compound, symmetry, case, theory, calculated E_g [eV]
Ca3SeTe2, P-3m1, on the lattice of Ca3STe2, M06-SX, 2.39